Calculated properties

DFT (r2SCAN) gives 3C-silicon carbide (space group F-43m, cubic) (no spin) a crystallographic density D_x of 3.22 g/cm3 and a cohesive energy of the solid of 6.44 eV atom⁻¹. In experiments on SiC (cubic, F-43m), the density is 3.2 g/cm³ (298 K). In experiments on SiC (β (cubic), F-43m), the cohesive energy is 6.34 eV per atom.

DFT (r2SCAN) predicts that the (0001) surface of Al8C5N (space group R-3m) has a specific surface energy of 0.7 J m-2.

DFT (r2SCAN) predicts that a dilute Cu solute in Ta3W (space group Immm) has a dissolution energy of copper of 0.80 eV, a dissolution energy of copper at saturation of 0.80 eV, a relaxation volume of the Cu solute of -3.0 Å3 and an enthalpy of solution at saturation relative to that from the pure element of 0.00 eV.

DFT (r2SCAN) gives orthorhombic AlIn2Pd5 (space group Pbam, orthorhombic) a volume per atom of 16 Å^3/atom.

DFT (r2SCAN) gives the (211) surface of ScFeAl (space group Amm2) a specific surface energy of 1.8 J m-2.

DFT (r2SCAN) predicts that tetragonal Pt6MnW (space group P4/mmm, tetragonal) has a shear modulus of 99 GPa and a Young's modulus of 263 GPa.

hybrid DFT (HSE06) gives hexagonal Mo3WSe8 (space group P-6m2, hexagonal) a theoretical band gap of 1.3 eV.

DFT (r2SCAN) predicts that a (130) slab of orthorhombic Ni5Si2 (space group Cccm, orthorhombic) (no spin) has a specific surface energy of 1.9 J m-2.